## Ba₂OHI, (100)-oriented slab, film thickness ~12 Å, plane indexed on the ordered lattice, Sr replacing the outermost Ba atoms
sX-LDA results
calculated energy band gap: 3.9 eV

## ZnPbF6 [R-3], (10-10) surface, 7.6 Å film
DFT-LDA results
calculated energy band gap: 0.4 eV

## monoclinic MgAgF₄ (magnesium silver fluoride) [P2₁/c, monoclinic]
HSE12 results
calculated energy band gap: 0.0 eV

## YWN3 [C2/m], (010) surface, 7.1 Å film
HSE12s results
calculated energy band gap: 1.9 eV

## NbW2Mo3 [Cmmm]
mBEEF results
calculated energy band gap: 0.0 eV

## tetragonal Mg-Y-Au compound Mg₂YAu₂(100) surface [I4/mmm, tetragonal], 4.0 Å thick film
r2SCAN meta-GGA results
calculated energy band gap: 0.0 eV

## orthorhombic ZrPtGe (zirconium platinum germanide) [Pnma, orthorhombic], (001) slab, 3.8 Å thick film
HSE06 hybrid DFT results
calculated energy band gap: 0.0 eV

## Co₂Ge (cobalt germanide), (100)-oriented slab, thickness ≈ 7 Å, Ni substituted for the outermost Co
HISS results
calculated energy band gap: 0.0 eV

## rhombohedral Co-Pt-Ni compound CoPt₂Ni(11-20) surface [R-3m, rhombohedral], 5.3 Å thick film
HSE06 hybrid DFT results
calculated energy band gap: 0.0 eV

## trigonal Sc-Au-Ga compound Sc₂AuGa₃(11-20) surface [P3m1, trigonal], 10.8 Å thick film
HSE06 hybrid DFT results
calculated energy band gap: 0.0 eV

## monoclinic Sn₂GeSSe₅ [Cm, monoclinic]
HSE06+D3(BJ) results
calculated energy band gap: 1.1 eV

## orthorhombic La-Co-Ga compound LaCo₂Ga₅ [Immm, orthorhombic]
r2SCAN meta-GGA results
calculated energy band gap: 0.0 eV

## Au5Ag4Zn [P4/mmm], (101) surface, 11.4 Å film
HSE06 hybrid DFT results
calculated energy band gap: 0.0 eV

## NiIn6Bi2 [P-62m]
DFT-LDA results
calculated energy band gap: 0.0 eV

## orthorhombic GaAl₂B₂N₅(010) surface [Imm2, orthorhombic], 14.3 Å thick film
DFT-LDA results
calculated energy band gap: 2.2 eV

## Pd-In compound Pd₈In, (110)-oriented slab, thickness ≈ 12 Å, indexed as {100} in the underlying cubic cell, Pt substituted for the outermost Pd
HSE06 hybrid DFT results
calculated energy band gap: 0.0 eV

## tetragonal CaZn₂AlSi (calcium zinc aluminum silicide) [I-4m2, tetragonal], (100) slab, 8.0 Å thick film
rev-vdW-DF2 results
calculated energy band gap: 0.0 eV

## tetragonal Au-Sn compound Au₄Sn [I4/m, tetragonal]
SOGGA results
calculated energy band gap: 0.0 eV

## hexagonal ScPdP (scandium palladium phosphide) [P-62m, hexagonal], (10-10) slab, 11.3 Å thick film
DFT (PBEsol) results
calculated energy band gap: 0.0 eV

## tetragonal Cs₂GeF₂Cl₄ [I4/mmm, tetragonal]
HSE06 hybrid DFT results
calculated energy band gap: 4.8 eV

## hexagonal Hf-Ir-Rh-Al compound Hf₃Ir₂RhAl₃(10-10) surface [P-62m, hexagonal], 18.6 Å thick film
HSE06 hybrid DFT results
calculated energy band gap: 0.0 eV

## monoclinic Sn₂Ge₂TeSe₃ [Cm, monoclinic]
HSE06 hybrid DFT results
calculated energy band gap: 0.5 eV

## monoclinic Fe-Pt-Pd compound Fe₃Pt₂Pd(001) surface [P2/m, monoclinic], 13.0 Å thick film
DFT (PBEsol) results
calculated energy band gap: 0.0 eV

## Al8P5Bi3 [Pm]
HSE06 hybrid DFT results
calculated energy band gap: 0.5 eV